CsMo3Te3 in P63/m was studied in r²SCAN+rVV10, where its unscreened free-carrier plasma energy ħω_p equals 1.50 eV, its minimum unscreened plasma energy over polarizations equals 0.17 eV, its energy of the lowest plasmon mode equals 0.67 eV, its interband absorption edge equals 1.41 eV, its width Δ(ħω) of the transparency band above the plasmon equals 0.75 eV and its total solar absorptance of an opaque surface equals 64 %.
hexagonal Hf4N3P in P63/mmc was studied in DFT-r2SCAN, where its unscreened free-carrier plasma energy ħω_p equals 2.89 eV, its energy of the lowest plasmon mode equals 19.31 eV, its quasi-static Q_LSPR (−ε_1/ε_2) at 633 nm equals 0.43, its total solar absorptance of an opaque surface equals 32 %, its visible transmittance T_vis at a film thickness of 10 nm equals 22 % and its width of the photon-energy range with hyperbolic dispersion equals 0.00 eV.
tetragonal Ga2SnY2 in P4/mbm was studied in DFT-r2SCAN, where its unscreened free-carrier plasma energy ħω_p equals 2.99 eV, its minimum unscreened plasma energy over polarizations equals 2.80 eV, its energy of the lowest plasmon mode equals 14.02 eV, its total solar absorptance of an opaque surface equals 41 %, its visible transmittance T_vis at a film thickness of 10 nm equals 18 % and its width of the photon-energy range with hyperbolic dispersion equals 0.00 eV.
Within DFT-r2SCAN, monoclinic AgIn2Zn2 in C2/c is found to have an unscreened free-carrier plasma energy ħω_p of 7.24 eV, a minimum unscreened plasma energy over polarizations of 6.33 eV, an energy of the lowest plasmon mode of 10.54 eV, a quasi-static Q_LSPR (−ε_1/ε_2) at 633 nm of 1.2, a total solar absorptance of an opaque surface of 18 % and a visible transmittance T_vis at a film thickness of 10 nm of 16 %.
Within DFT-r2SCAN, LaPtIn2 in Cmcm is found to have an unscreened free-carrier plasma energy ħω_p of 4.55 eV, a minimum unscreened plasma energy over polarizations of 2.80 eV, an energy of the lowest plasmon mode of 12.14 eV, a quasi-static Q_LSPR (−ε_1/ε_2) at 633 nm of 0.12, a total solar absorptance of an opaque surface of 43 % and a visible transmittance T_vis at a film thickness of 10 nm of 33 %.
monoclinic B3Ir2Mg4 in C2/m was studied in DFT-r2SCAN, where its unscreened free-carrier plasma energy ħω_p equals 4.07 eV, its minimum unscreened plasma energy over polarizations equals 3.29 eV, its energy of the lowest plasmon mode equals 19.19 eV, its total solar absorptance of an opaque surface equals 53 %, its visible transmittance T_vis at a film thickness of 10 nm equals 42 % and its width of the photon-energy range with hyperbolic dispersion equals 0.00 eV.
Within DFT-r2SCAN, tetragonal CaPt5Sc4 in P4/mmm is found to have an unscreened free-carrier plasma energy ħω_p of 5.82 eV, a minimum unscreened plasma energy over polarizations of 4.10 eV, an energy of the lowest plasmon mode of 2.85 eV, a width Δ(ħω) of the transparency band above the plasmon of 0.00 eV, a quasi-static Q_LSPR (−ε_1/ε_2) at 633 nm of 0.92 and a total solar absorptance of an opaque surface of 33 %.
Within DFT-r2SCAN, cubic Hf2RhRu in Fm-3m is found to have an unscreened free-carrier plasma energy ħω_p of 5.44 eV, an energy of the lowest plasmon mode of 12.36 eV, a total solar absorptance of an opaque surface of 44 %, a visible transmittance T_vis at a film thickness of 10 nm of 36 % and an absorptive part ε_2 of the interband dielectric function averaged from 800 to 2500 nm of 25.
Zr4Ir2N in Fd-3m was studied in DFT-r2SCAN, where its unscreened free-carrier plasma energy ħω_p equals 2.18 eV, its energy of the lowest plasmon mode equals 15.08 eV, its total solar absorptance of an opaque surface equals 47 %, its visible transmittance T_vis at a film thickness of 10 nm equals 27 % and its absorptive part ε_2 of the interband dielectric function averaged from 800 to 2500 nm equals 36.
Within DFT-r2SCAN, tetragonal Ga2LaSn in P4/mmm is found to have an unscreened free-carrier plasma energy ħω_p of 6.65 eV, a minimum unscreened plasma energy over polarizations of 6.49 eV, an energy of the lowest plasmon mode of 13.35 eV, a quasi-static Q_LSPR (−ε_1/ε_2) at 633 nm of 0.75, a total solar absorptance of an opaque surface of 27 % and a visible transmittance T_vis at a film thickness of 10 nm of 19 %.
tetragonal CaIn2Sb in P4/mmm was studied in r²SCAN+rVV10, where its unscreened free-carrier plasma energy ħω_p equals 6.37 eV, its minimum unscreened plasma energy over polarizations equals 6.08 eV, its energy of the lowest plasmon mode equals 11.89 eV, its quasi-static Q_LSPR (−ε_1/ε_2) at 633 nm equals 0.94, its total solar absorptance of an opaque surface equals 24 % and its visible transmittance T_vis at a film thickness of 10 nm equals 23 %.
rhombohedral F2MnTe in R-3m was studied in r²SCAN+U+rVV10, where its unscreened free-carrier plasma energy ħω_p equals 5.93 eV, its minimum unscreened plasma energy over polarizations equals 0.06 eV, its energy of the lowest plasmon mode equals 4.86 eV, its interband absorption edge equals 2.04 eV, its width Δ(ħω) of the transparency band above the plasmon equals 0.54 eV and its quasi-static Q_LSPR (−ε_1/ε_2) at 633 nm equals 4.1.